First-principles data

An ordered monolayer of the amine C18H39N (R-NH2 → RNH2*, R = octadecyl) on uncoated RuO2(110) substrate (surface density 3.4 molecules per nm², 2 in each cell) was studied in r²SCAN+rVV10 on rev-vdW-DF2 geometries (remark: this kind of calculation missed its lab check; r2SCAN+rVV10's magnetism here may be an artefact; such changes were mostly too negative; without spin, though the layer may be magnetic), where its work function shift relative to the uncoated surface equals -1.87 eV.

Within PBEsol on HSE06 geometries, chromium at the silicon position (CrSi) in zinc blende GeSi in #216 (an ordered alloy, charge -1, spin 3/2, about C3v symmetry, nucleus: Ge with 3 Si at 2.37 to 2.40 Å and 1 Cr at 2.46 Å, 2.46 Å from the atom with the most spin, mean of 3 alike) (remark: may be spin-contaminated; the isotropic part lacks core polarization) is found to have an isotropic component of the germanium-73 hyperfine tensor of 18.1 MHz and a ⁷³Ge anisotropic hf coupling A_aniso (A∥ = A_iso + 2A_aniso) of 1.50 MHz.

Within r²SCAN on HSE06 geometries, zinc at the tin position (ZnSn) in rutile O2Sn (charge +2, spin 2, about C2v symmetry, nucleus: Zn with 4 O at 1.93 to 2.08 Å, part of the defect, 2.33 Å from the atom with the most spin) (remark: a lower, rearranged state exists; the isotropic part lacks core polarization) is found to have an isotropic hyperfine coupling constant of ⁶⁷Zn of -12.5 MHz and an axial component (A∥ − A_iso)/2 of the ⁶⁷Zn hyperfine tensor of 1.74 MHz.

An ordered monolayer of the amine C10H6F17N (R-NH2 → RNH2*, R = 1H,1H,2H,2H-perfluorodecyl) on clean Ru(0001) single-crystal surface (surface density 2.27 molecules per nm², 1 in each cell) was studied in rev-vdW-DF2 (remark: this kind of calculation missed its lab check; such changes were mostly too negative), where its work function shift relative to the uncoated surface equals -1.08 eV.

Interstitial Co in MgAl2O4 spinel in Fd-3m (in the growth that favours it most, with chemical potentials relative to the elements of 0 eV for Co) was studied in r²SCAN with HSE06 band edges (remark: a lower state may be missing; not checked against measurements), where its defect formation energy at the valence band maximum (q = +2) equals -2.48 eV, its defect formation energy at the valence band maximum (q = +1) equals 1.33 eV, its defect formation energy at the valence band maximum (q = 0) equals 7.38 eV, its defect formation energy at the valence band maximum (q = -1) equals 13.98 eV and its formation energy with the Fermi level at midgap equals 4.71 eV.

One impact of a neutral 25 eV He atom on bare W(100) (incident along the normal, on a line that passes 1.81 Å from W at the top and 1.89 Å from W at the top, slab at 0 K) was studied in r²SCAN molecular dynamics (remark: one trajectory, not a mean), where its polar emission angle of reflected helium, measured from the target normal equals 18 degrees and its angle between the incident and final velocities of the scattered He equals 162 degrees.

Interstitial C next to interstitial H in C in Fd-3m (net spin 1 μB at charge 0 and 0 μB at charge -1) was studied in HISS (remark: such values missed their lab check), where its full width at half maximum of the emission band at 0 K for electron capture at charge 0 equals 0.18 eV and its PL FWHM (0 K, hole capture, initial charge -1) equals 0.19 eV.

Al at the coincidence interface of Ru(0001) with TiN(001) (one solute atom per 1.01 nm², matched at 16:11 surface cells, rotated by 4.3°, TiN strained by 3.1% and -0.2%) was studied in r2SCAN meta-GGA (remark: this method missed its lab check; an idealized interface, with no sites tried inside the TiN), where its effect of solute on work of separation, per solute atom, Rice-Wang (positive = cohesion-enhancing, negative = embrittling), Ru-side fracture surface carrying the solute equals -0.46 eV and its Δ(2γ_int), solute on the Ru fracture surface equals -0.07 J/m².